Computed values

According to r2SCAN, the Lu_Hf–C_O center in baddeleyite-type hafnium oxide (charge +3, at a 3-fold site of O, C1 symmetry, atom: the defect's C, with 2 O and 2 Hf as neighbours) (remark: the structure may be metastable in r2SCAN) has an Einstein wavenumber ν̃_E in the stiffest direction with the remaining atoms held fixed of 1071 1/cm, a ν̃_E (intermediate-stiffness axis, all other atoms fixed) of 972 1/cm and a ν̃_E (softest axis, all other atoms fixed) of 517 1/cm.
At the r2SCAN level, the B_Si–As_Si center in alpha-quartz silica (charge 0, C1 symmetry, atom: the defect's B, with 4 O as neighbours) (remark: the structure may be metastable in r2SCAN) shows an Einstein wavenumber ν̃_E in the stiffest direction with the remaining atoms held fixed of 987 1/cm, a ν̃_E (intermediate-stiffness axis, all other atoms fixed) of 953 1/cm and a ν̃_E (softest axis, all other atoms fixed) of 491 1/cm.
At the r2SCAN level, the N_i–N_Si center in diamond cubic silicon (charge 0, C2 symmetry, atom: one of the defect's two N, with 3 Si as neighbours) shows an Einstein wavenumber ν̃_E in the stiffest direction with the remaining atoms held fixed of 720 1/cm, a ν̃_E (intermediate-stiffness axis, all other atoms fixed) of 645 1/cm and a ν̃_E (softest axis, all other atoms fixed) of 311 1/cm.
At the r2SCAN level, vanadium (V, which isn't a vacancy) on Si's site next to interstitial H in 4H-SiC (P63mc) (4H polytype, charge +2, C3v symmetry, atom: the defect's H, with 1 C and 1 V as neighbours) (remark: further local modes may be missing) shows an Einstein wavenumber ν̃_E in the stiffest direction with the remaining atoms held fixed of 3042 1/cm, a ν̃_E (intermediate-stiffness axis, all other atoms fixed) of 560 1/cm and a ν̃_E (softest axis, all other atoms fixed) of 549 1/cm.